First-principles data

[TM] SnCu₂Sc₂ [Cmmm] (remark: doubtful: it includes the strain energy of another functional's geometry): formation enthalpy = -0.45 eV/atom
[PET-OMat-S (machine-learned potential)] (100) beta-lead dioxide surface [P4₂/mnm], 7.5 Å film: E_surf = 0.68 J m-2
[PBEsol] Pd₂V₅Ti [P-4m2], Mo at the Ti position (Mo_Ti), 1 in 4: substitution energy = 0.73 eV
[PBEsol] NbCoAl [Amm2], neutral Nb vacancy (next to 7 Al, 5 Co and 4 Nb), 36-atom cell: DOS within ~0.4 eV of EF = 0.942 states/eV per atom